Relaxed structures from a DFT study of Ag on Ge's site at the 90° Shockley partial in Ge (Fd-3m)

They can include metastable forms and reference structures, such as a clean host or a free molecule. Learned potentials proposed many of the starting structures, and made any amorphous part.

The defect in the dipole's cell (AgGe575, charge -1), relaxed in r2SCAN:
576
Lattice="19.6782 -19.7375 0.0104 21.9969 19.7375 -0.0297 0 0 16.0607" pbc="T T T"
Ge 20.506 -16.858 0.015
Ge 22.787 -16.021 0.013
Ge 15.736 -13.575 0.009
Ge 22.695 -13.564 0.008
Ge 18.053 -12.74 0.012
Ge 24.972 -12.699 0.006
Ge 11.01 -10.312 0.015
Ge 18.021 -10.272 0.008
Ge 24.94 -10.259 0.002
Ge 20.342 -9.451 0.007
Ge 20.373 -6.987 0.008
Ge 15.729 -6.161 0.002
Ge 22.698 -6.163 0.003
Ge 29.552 -6.219 0.013
Ge 8.612 -6.149 0.008
Ge 29.577 -3.788 0.011
Ge 15.832 -3.69 0.002
Ge 22.805 -3.701 0.004
Ge 36.277 -3.736 0.007
Ge 3.828 -2.879 0.021
Ge 18.204 -2.878 0.002
Ge 25.139 -2.881 -0.005
Ge 18.525 -0.424 0.01
Ge 1.136 0.413 0.032
Ge 20.862 0.417 -0.008
Ge 35.52 2.804 -0.007
Ge 7.677 2.919 -0.006
Ge 21.157 2.871 0.002
Ge 14.36 3.024 0.016
Ge 30.661 3.518 0.014
Ge 23.508 3.697 0.002
Ge 37.822 3.695 -0.014
Ge 16.662 3.773 0.003
Ge 30.668 6.041 0.009
Ge 16.72 6.21 0.005
Ge 23.614 6.159 -0.001
Ge 33.006 6.915 -0.009
Ge 19.026 7.015 -0.001
Ge 25.958 6.964 0.001
Ge 25.984 9.435 -0.003
Ge 12.157 9.471 -0.014
Ge 19.043 9.463 0.002
Ge 28.319 10.25 0.007
Ge 14.451 10.284 0.022
Ge 21.349 10.286 -0.007
Ge 21.31 12.743 -0.008
Ge 28.29 12.731 -0.006
Ge 16.698 13.558 -0.003
Ge 23.617 13.564 -0.011
Ge 23.52 16.025 -0.011
Ge 18.875 16.844 -0.009
Ge 31.776 -2.813 0.082
Ge 3.501 -0.414 0.082
Ge 7.955 0.449 0.071
Ge 14.415 12.723 0.056
Ge 13.925 0.646 0.275
Ag 32.41 -0.412 0.626
Ge 11.607 0.652 1.305
Ge 11.045 3.005 1.841
Ge 12.196 -6.088 1.942
Ge 12.233 -3.58 1.874
Ge 34.706 -0.453 1.873
Ge 24.354 0.396 1.94
Ge 8.719 7.075 1.937
Ge 17.045 -16.856 2.018
Ge 19.339 -16.018 2.022
Ge 19.236 -13.56 2.017
Ge 26.128 -13.524 1.998
Ge 14.509 -12.805 2.017
Ge 21.537 -12.734 2.014
Ge 14.503 -10.306 2.009
Ge 21.501 -10.276 2.011
Ge 28.379 -10.239 1.98
Ge 16.84 -9.466 2.019
Ge 30.692 -9.475 2.002
Ge 9.841 -9.448 2.022
Ge 23.803 -9.442 2.012
Ge 30.687 -7.052 2.007
Ge 16.873 -6.985 2.021
Ge 23.829 -6.992 2.012
Ge 9.844 -6.936 2.01
Ge 19.218 -6.17 2.017
Ge 26.137 -6.177 2.003
Ge 5.033 -3.691 2.033
Ge 19.325 -3.701 2.02
Ge 26.221 -3.726 2.011
Ge 21.674 -2.876 2.009
Ge 28.531 -2.942 2.035
Ge 35.159 -2.878 2.018
Ge 7.356 -2.829 2.042
Ge 14.676 -2.817 1.987
Ge 28.898 -0.496 1.997
Ge 21.975 -0.421 1.991
Ge 17.492 0.426 2.037
Ge 39.368 0.417 1.985
Ge 4.269 2.887 2.014
Ge 17.72 2.885 2.014
Ge 24.669 2.851 1.994
Ge 34.197 3.503 2.004
Ge 27.069 3.625 1.988
Ge 20.043 3.708 2.009
Ge 6.513 3.771 1.98
Ge 13.274 3.904 1.996
Ge 34.168 6.03 1.996
Ge 27.137 6.109 1.995
Ge 20.146 6.166 2.005
Ge 13.299 6.31 2.009
Ge 29.503 6.895 2.026
Ge 15.607 7.049 2.011
Ge 22.468 6.994 2.003
Ge 29.512 9.406 2.008
Ge 15.605 9.479 2.02
Ge 22.498 9.457 2.002
Ge 17.898 10.297 2.005
Ge 24.822 10.276 2
Ge 17.853 12.743 2.003
Ge 24.794 12.744 1.999
Ge 20.145 13.563 1.999
Ge 27.115 13.576 2.001
Ge 20.042 16.014 1.992
Ge 22.324 16.849 1.992
Ge 22.018 19.313 2
Ge 32.95 -6.175 2.074
Ge 32.875 -3.72 2.077
Ge 15.179 -0.384 2.083
Ge 4.676 0.435 2.088
Ge 31.772 2.64 2.076
Ge 7.09 -0.356 2.196
Ge 31.198 0.198 2.659
Ge 11.744 -0.357 3.607
Ge 11.13 -2.766 3.909
Ge 27.685 0.35 3.941
Ge 35.859 0.38 3.878
Ge 9.89 3.858 3.862
Ge 9.875 6.282 3.92
Ge 20.515 -16.852 4.03
Ge 22.793 -16.011 4.031
Ge 15.739 -13.578 4.021
Ge 22.693 -13.56 4.022
Ge 18.055 -12.746 4.023
Ge 24.979 -12.728 4.016
Ge 11.006 -10.316 4.025
Ge 18.024 -10.281 4.021
Ge 24.939 -10.284 4.015
Ge 20.343 -9.459 4.019
Ge 27.231 -9.464 3.998
Ge 13.334 -9.437 4.007
Ge 20.373 -6.998 4.019
Ge 27.232 -7.037 4.01
Ge 13.349 -6.93 3.985
Ge 29.542 -6.301 4.015
Ge 22.691 -6.169 4.017
Ge 8.682 -6.062 4.028
Ge 15.71 -6.133 4.026
Ge 29.552 -3.895 4.034
Ge 22.791 -3.712 4.016
Ge 36.296 -3.743 4.008
Ge 15.785 -3.649 4.034
Ge 8.67 -3.538 4.022
Ge 3.798 -2.889 4.029
Ge 18.179 -2.862 4.029
Ge 25.111 -2.893 4.012
Ge 3.48 -0.423 4.035
Ge 25.358 -0.439 3.989
Ge 38.232 -0.428 3.972
Ge 1.152 0.422 4.011
Ge 20.872 0.416 4.03
Ge 28.173 2.784 4.037
Ge 35.518 2.834 4.001
Ge 14.296 2.912 3.979
Ge 21.167 2.872 4.012
Ge 7.626 3.017 4.014
Ge 16.607 3.718 4.016
Ge 23.519 3.695 3.999
Ge 37.829 3.696 3.994
Ge 16.698 6.174 4.016
Ge 23.624 6.163 4.003
Ge 33.001 6.909 4.006
Ge 19.008 6.991 4.009
Ge 25.972 6.971 3.996
Ge 12.162 7.08 4.013
Ge 19.032 9.444 4.006
Ge 12.152 9.5 4.018
Ge 26.003 9.452 4
Ge 14.456 10.281 4.025
Ge 21.338 10.273 4.009
Ge 28.343 10.283 4.005
Ge 14.428 12.712 4.041
Ge 21.301 12.731 4.005
Ge 28.338 12.783 4.001
Ge 16.707 13.552 4.016
Ge 23.605 13.553 4.003
Ge 23.5 16.011 3.998
Ge 18.882 16.849 3.997
Ge 18.499 -0.408 4.085
Ge 14.037 0.448 4.062
Ge 30.628 3.506 4.106
Ge 30.656 6.037 4.06
Ge 31.775 -2.98 4.184
Ge 8.058 0.629 4.298
Ge 31.172 -0.675 4.936
Ge 10.366 0.643 5.341
Ge 28.843 -0.658 5.826
Ge 10.927 2.985 5.869
Ge 17.031 -16.864 6.038
Ge 19.33 -16.028 6.04
Ge 19.229 -13.568 6.035
Ge 26.126 -13.51 6.038
Ge 14.556 -12.744 6.027
Ge 21.531 -12.743 6.033
Ge 14.527 -10.266 6.014
Ge 21.491 -10.287 6.03
Ge 28.386 -10.255 6
Ge 9.837 -9.453 6.033
Ge 23.793 -9.461 6.022
Ge 30.685 -9.456 6.036
Ge 16.859 -9.448 6.026
Ge 16.887 -6.978 6.023
Ge 23.808 -7.015 6.026
Ge 30.68 -7.035 6.044
Ge 9.842 -6.945 6.032
Ge 19.228 -6.167 6.025
Ge 26.111 -6.214 6.019
Ge 12.19 -6.095 6.008
Ge 26.157 -3.782 6.028
Ge 5.016 -3.714 6.025
Ge 19.335 -3.705 6.025
Ge 12.219 -3.59 5.984
Ge 28.455 -3.043 6.02
Ge 21.68 -2.874 6.023
Ge 35.174 -2.916 6.025
Ge 7.318 -2.826 6.018
Ge 21.978 -0.421 6.032
Ge 34.923 -0.446 5.959
Ge 24.311 0.42 6.009
Ge 39.394 0.413 5.967
Ge 4.275 2.898 6.027
Ge 17.706 2.879 6.026
Ge 24.635 2.871 6.019
Ge 13.236 3.748 5.996
Ge 20.038 3.701 6.017
Ge 27.011 3.673 6.014
Ge 34.324 3.667 6.03
Ge 6.524 3.792 6.042
Ge 27.113 6.144 6.015
Ge 34.232 6.14 6.016
Ge 13.269 6.194 6.003
Ge 20.142 6.164 6.017
Ge 29.472 6.939 6.033
Ge 8.734 7.05 5.956
Ge 15.572 7.006 6.02
Ge 22.469 6.983 6.012
Ge 22.497 9.446 6.012
Ge 29.5 9.434 6.018
Ge 15.587 9.45 6.029
Ge 17.892 10.261 6.014
Ge 24.821 10.261 6.01
Ge 17.861 12.704 6.006
Ge 24.788 12.729 6.007
Ge 20.145 13.558 6.012
Ge 27.107 13.557 6.006
Ge 20.049 16.014 6.004
Ge 22.334 16.849 6.008
Ge 22.068 19.32 5.999
Ge 32.978 -6.257 6.078
Ge 32.954 -3.836 6.126
Ge 14.63 -2.815 6.067
Ge 6.811 -0.386 6.124
Ge 4.51 0.43 6.065
Ge 17.321 0.433 6.095
Ge 32 2.793 6.13
Ge 14.895 -0.345 6.202
Ge 32.659 0.401 6.493
Ge 10.233 -0.389 7.619
Ge 10.851 -2.804 7.916
Ge 27.88 0.347 7.884
Ge 36.046 0.369 7.948
Ge 9.893 3.842 7.911
Ge 20.516 -16.856 8.047
Ge 22.794 -16.017 8.045
Ge 15.737 -13.569 8.042
Ge 22.7 -13.559 8.04
Ge 18.055 -12.739 8.044
Ge 24.978 -12.692 8.037
Ge 11.006 -10.302 8.046
Ge 18.02 -10.271 8.04
Ge 24.949 -10.25 8.033
Ge 13.343 -9.458 8.024
Ge 20.341 -9.451 8.038
Ge 27.25 -9.431 8.008
Ge 13.374 -6.969 8.001
Ge 20.369 -6.988 8.039
Ge 27.269 -6.991 8.025
Ge 15.728 -6.159 8.032
Ge 22.692 -6.165 8.035
Ge 29.578 -6.19 8.048
Ge 8.611 -6.148 8.037
Ge 36.322 -3.791 8.01
Ge 8.527 -3.671 8.027
Ge 15.829 -3.689 8.033
Ge 22.79 -3.703 8.038
Ge 3.829 -2.883 8.05
Ge 18.2 -2.876 8.033
Ge 25.118 -2.88 8.03
Ge 18.52 -0.423 8.04
Ge 25.477 -0.431 7.971
Ge 38.357 -0.434 7.994
Ge 20.855 0.42 8.021
Ge 28.2 2.81 7.988
Ge 35.53 2.811 8.039
Ge 7.677 2.916 8.024
Ge 21.151 2.874 8.031
Ge 14.361 3.023 8.045
Ge 23.499 3.7 8.028
Ge 37.832 3.702 8.027
Ge 16.662 3.775 8.031
Ge 30.648 6.082 8.035
Ge 16.719 6.214 8.031
Ge 23.61 6.162 8.027
Ge 9.868 6.264 7.964
Ge 32.999 6.93 8.019
Ge 12.166 7.04 8.007
Ge 19.027 7.013 8.026
Ge 25.954 6.967 8.026
Ge 25.982 9.438 8.024
Ge 12.159 9.461 8.014
Ge 19.044 9.462 8.027
Ge 14.459 10.261 8.046
Ge 21.35 10.282 8.021
Ge 28.316 10.253 8.028
Ge 21.312 12.739 8.019
Ge 28.289 12.733 8.019
Ge 16.72 13.513 8.013
Ge 23.619 13.56 8.018
Ge 23.521 16.02 8.016
Ge 18.897 16.834 8.016
Ge 29.611 -3.745 8.057
Ge 3.518 -0.415 8.114
Ge 1.164 0.417 8.067
Ge 7.954 0.447 8.101
Ge 30.62 3.581 8.054
Ge 14.433 12.691 8.077
Ge 31.926 -2.975 8.17
Ge 13.928 0.645 8.305
Ge 32.516 -0.642 8.737
Ge 11.608 0.65 9.335
Ge 34.816 -0.634 9.791
Ge 12.232 -3.577 9.905
Ge 11.046 3.003 9.871
Ge 19.239 -13.558 10.048
Ge 26.128 -13.527 10.029
Ge 14.505 -12.801 10.048
Ge 21.54 -12.731 10.044
Ge 14.5 -10.303 10.04
Ge 21.503 -10.274 10.041
Ge 28.378 -10.248 10.012
Ge 16.838 -9.466 10.049
Ge 30.691 -9.493 10.03
Ge 23.805 -9.438 10.042
Ge 30.682 -7.076 10.038
Ge 23.83 -6.987 10.04
Ge 9.843 -6.93 10.041
Ge 19.214 -6.17 10.048
Ge 26.14 -6.169 10.032
Ge 12.196 -6.084 9.973
Ge 26.228 -3.716 10.033
Ge 35.224 -3.028 10.044
Ge 21.663 -2.874 10.042
Ge 14.676 -2.814 10.019
Ge 28.783 -0.454 9.986
Ge 21.955 -0.418 10.029
Ge 24.322 0.408 9.984
Ge 39.402 0.42 10.012
Ge 4.271 2.884 10.045
Ge 17.72 2.889 10.046
Ge 24.654 2.861 10.026
Ge 34.174 3.519 10.031
Ge 27.049 3.643 10.022
Ge 20.043 3.711 10.043
Ge 6.514 3.768 10.01
Ge 13.275 3.901 10.027
Ge 34.16 6.043 10.022
Ge 27.127 6.125 10.026
Ge 20.145 6.169 10.038
Ge 13.301 6.307 10.039
Ge 15.609 7.044 10.043
Ge 22.468 6.993 10.036
Ge 8.718 7.068 9.967
Ge 29.505 9.427 10.036
Ge 22.497 9.456 10.035
Ge 17.904 10.286 10.037
Ge 24.822 10.274 10.032
Ge 17.862 12.729 10.037
Ge 24.793 12.742 10.031
Ge 20.152 13.556 10.03
Ge 27.116 13.572 10.031
Ge 20.049 16.005 10.026
Ge 22.331 16.843 10.023
Ge 22.043 19.309 10.025
Ge 17.056 -16.857 10.052
Ge 19.347 -16.015 10.054
Ge 9.838 -9.44 10.054
Ge 16.871 -6.985 10.052
Ge 32.97 -6.282 10.121
Ge 5.033 -3.695 10.065
Ge 19.317 -3.701 10.052
Ge 28.541 -2.916 10.069
Ge 7.355 -2.831 10.074
Ge 15.181 -0.382 10.117
Ge 4.683 0.433 10.122
Ge 17.494 0.43 10.072
Ge 31.703 2.761 10.127
Ge 29.487 6.927 10.055
Ge 15.609 9.473 10.054
Ge 32.954 -3.863 10.174
Ge 7.094 -0.358 10.229
Ge 31.074 0.355 10.396
Ge 11.744 -0.356 11.639
Ge 11.129 -2.765 11.941
Ge 35.828 0.352 11.864
Ge 9.891 3.855 11.892
Ge 15.732 -13.587 12.049
Ge 24.979 -12.728 12.046
Ge 24.939 -10.285 12.044
Ge 20.342 -9.46 12.049
Ge 27.23 -9.465 12.026
Ge 13.334 -9.433 12.038
Ge 20.373 -6.998 12.048
Ge 27.231 -7.038 12.037
Ge 13.349 -6.927 12.015
Ge 29.539 -6.303 12.039
Ge 22.692 -6.165 12.045
Ge 22.793 -3.707 12.041
Ge 25.113 -2.883 12.034
Ge 25.358 -0.427 12.02
Ge 38.221 -0.435 11.957
Ge 1.156 0.421 12.044
Ge 27.678 0.371 11.988
Ge 35.497 2.816 12.01
Ge 14.296 2.913 12.013
Ge 21.168 2.874 12.048
Ge 7.626 3.015 12.045
Ge 16.607 3.719 12.05
Ge 23.519 3.696 12.04
Ge 37.815 3.682 12.016
Ge 23.624 6.164 12.039
Ge 9.876 6.279 11.951
Ge 32.999 6.917 12.04
Ge 19.008 6.993 12.046
Ge 25.971 6.973 12.036
Ge 12.162 7.075 12.044
Ge 19.031 9.447 12.047
Ge 12.154 9.494 12.05
Ge 26.002 9.453 12.036
Ge 21.338 10.272 12.044
Ge 28.343 10.285 12.043
Ge 21.3 12.73 12.042
Ge 28.338 12.784 12.036
Ge 23.606 13.551 12.037
Ge 23.499 16.009 12.033
Ge 18.896 16.845 12.033
Ge 20.519 -16.854 12.061
Ge 22.796 -16.012 12.061
Ge 22.693 -13.561 12.053
Ge 18.05 -12.751 12.052
Ge 11.007 -10.31 12.055
Ge 18.021 -10.285 12.051
Ge 8.682 -6.061 12.061
Ge 15.711 -6.131 12.058
Ge 29.566 -3.899 12.052
Ge 36.323 -3.772 12.085
Ge 15.785 -3.648 12.066
Ge 8.669 -3.538 12.054
Ge 3.799 -2.892 12.062
Ge 18.179 -2.861 12.062
Ge 3.483 -0.425 12.067
Ge 18.501 -0.406 12.122
Ge 14.037 0.449 12.095
Ge 20.875 0.418 12.075
Ge 28.168 2.809 12.061
Ge 30.64 6.087 12.091
Ge 16.698 6.175 12.051
Ge 14.463 10.26 12.071
Ge 14.44 12.684 12.107
Ge 16.716 13.528 12.055
Ge 31.798 -3.006 12.181
Ge 30.603 3.592 12.154
Ge 8.058 0.626 12.332
Ge 31.267 -0.64 12.657
Ge 10.366 0.642 13.375
Ge 28.966 -0.651 13.782
Ge 10.927 2.985 13.902
Ge 14.526 -10.271 14.042
Ge 28.385 -10.255 14.029
Ge 26.115 -6.203 14.043
Ge 12.19 -6.095 14.04
Ge 26.174 -3.765 14.04
Ge 12.219 -3.59 14.016
Ge 28.474 -3.025 14.032
Ge 34.932 -0.446 13.96
Ge 39.354 0.407 13.986
Ge 34.303 3.645 14.049
Ge 13.235 3.749 14.029
Ge 34.23 6.123 14.042
Ge 13.269 6.196 14.037
Ge 8.734 7.049 13.985
Ge 22.47 6.983 14.048
Ge 22.498 9.446 14.048
Ge 24.822 10.262 14.045
Ge 24.787 12.73 14.041
Ge 20.14 13.561 14.048
Ge 27.107 13.556 14.041
Ge 20.046 16.018 14.049
Ge 22.332 16.85 14.043
Ge 22.042 19.318 14.017
Ge 17.023 -16.868 14.06
Ge 19.324 -16.032 14.064
Ge 19.225 -13.571 14.064
Ge 26.125 -13.51 14.068
Ge 14.551 -12.751 14.055
Ge 21.528 -12.744 14.062
Ge 21.491 -10.287 14.059
Ge 9.839 -9.454 14.067
Ge 23.793 -9.459 14.051
Ge 30.686 -9.454 14.063
Ge 16.858 -9.45 14.055
Ge 16.889 -6.979 14.052
Ge 23.812 -7.01 14.053
Ge 30.677 -7.033 14.071
Ge 9.843 -6.946 14.064
Ge 19.23 -6.167 14.055
Ge 32.968 -6.227 14.116
Ge 5.016 -3.714 14.059
Ge 19.34 -3.704 14.055
Ge 21.688 -2.873 14.054
Ge 35.141 -2.911 14.054
Ge 7.317 -2.826 14.05
Ge 14.63 -2.814 14.099
Ge 22 -0.422 14.072
Ge 4.507 0.43 14.098
Ge 17.32 0.433 14.129
Ge 24.344 0.414 14.061
Ge 31.985 2.751 14.095
Ge 4.274 2.898 14.058
Ge 17.707 2.878 14.06
Ge 24.647 2.868 14.056
Ge 20.039 3.701 14.052
Ge 27.024 3.668 14.059
Ge 6.524 3.792 14.072
Ge 27.119 6.141 14.054
Ge 20.143 6.164 14.052
Ge 29.476 6.942 14.084
Ge 15.573 7.004 14.06
Ge 15.589 9.447 14.078
Ge 29.501 9.435 14.06
Ge 17.889 10.268 14.057
Ge 17.853 12.714 14.062
Ge 32.896 -3.797 14.194
Ge 6.809 -0.386 14.159
Ge 14.894 -0.345 14.235
Ge 32.654 0.348 14.339
Ge 10.233 -0.389 15.652
Ge 10.85 -2.804 15.947
Ge 28.016 0.312 15.912
Ge 9.892 3.846 15.942
Ge 27.239 -9.443 16.036
Ge 13.376 -6.972 16.03
Ge 25.564 -0.442 16.004
Ge 38.314 -0.431 16.021
Ge 35.99 0.358 16.011
Ge 28.235 2.785 16.022
Ge 9.867 6.269 15.995
Ge 12.164 7.048 16.039
Ge 13.345 -9.462 16.053
Ge 27.25 -7.009 16.051
Ge 8.528 -3.671 16.058
